Calculated properties

| formula | symmetry | system | method | remark | result |
|---|---|---|---|---|---|
| amorphous indium zinc oxide with an atomic In:Zn ratio of 1:1 | - | Zn atom (bonded to 4 O; 3.93 Å from the defect) at interstitial H (charge +1; as a hydroxyl; nearest metals In at 2.4 Å, Zn at 2.4 Å, In at 2.7 Å, Zn at 2.7 Å and In at 2.7 Å) | HSE06 on r2SCAN geometries | such values missed their lab check; a learned potential made the glass | ⁶⁷Zn NQCC (C_Q) 27.9 MHz |
| the second intermediate in the aqueous cleavage of the Ti-N bond of Ti(OH)3-NHTi(OH)3 (a cluster model of the oxidised surface of a nitride of Ti) by two HF | - | 3 further explicit waters, etchant at 1 mol/L, its parts already together, a path on which the metal first binds the new group; at this point: with the bond whole and a new group other than water on the metal | ωB97M-V/SMD//B3LYP-D4 | - | Wiberg index of the scissile Ti–N bond to the leaving group 0.49 |
| polar orthorhombic (Pca21) Hf0.75Zr0.25O2 with Mg on 3.12% of the cation sites and compensating vacancies on 1.56% of the O sites | - | stress-free, one quasi-random Hf23Zr8MgO63 cell, single domain, axis 1 the long one and 3 along the polarization as counted from fluorite | r2SCAN+rVV10 | not checked against measurements | piezoelectric strain coefficient d33 -1.9 pm/V; piezoelectric strain coefficient d31 -2.2 pm/V; piezoelectric strain coefficient d32 -2.3 pm/V; piezoelectric strain coefficient d15 -2.5 pm/V; piezoelectric strain coefficient d24 7.2 pm/V; effective d33,f of a film clamped by its substrate, along c -3.27 pm/V |
| gaseous NbCl4(OtBu) | - | name: (tert-butoxo)tetrachloroniobium | ωB97X-D3(BJ) | - | zero-point vibrational energy (ZPVE) 3.596 eV |
| NH3 adsorbed on Ir(111) precovered with 1.9 hfac per nm² | - | 1.61 nm² cell, hfac: hexafluoroacetylacetonate | rev-vdW-DF2 | - | shortest N–Ir bond length between adsorbate and surface 2.13 Å; nitrogen–hydrogen bond length in the adsorbate 1.03 Å |
| InAl3As4 | No. 215 | Nb(Al) center, an ordered alloy | r²SCAN | the spin is unsure | μ_Nb in the PAW sphere at defect charge state q = -1 1.72 μ_B |
| the product complex of the gas-phase protolysis TaCp(CO)4 + HCOOH → Ta(HCOO)(CO)4 + CpH | - | singlet | ωB97X-D3(BJ) | - | distance between the Ta and C atoms whose bond is broken in the reaction 2.31 Å; MBO(Ta–C) for the bond broken during the reaction 2.41; distance between the H and O atoms whose bond is broken in the reaction 2.51 Å; MBO(H–O) for the bond broken during the reaction 0.00; r_Ta–O (bond formed during the reaction) 2.22 Å; Mayer bond order of the new Ta–O bond made by the reaction 0.62 |
| polar orthorhombic hafnium oxide | No. 29 | Zr(Hf)–Zr(Hf) complex, charge -1, spin 1/2, about C1 symmetry, nucleus: Zr with 7 O at 2.08 to 2.40 Å, part of the defect, 3.23 Å from the atom with the most spin | PBEsol on HSE06 geometries | the electron may be partly the host's own | local spin population from Voronoi analysis 0.258 electrons |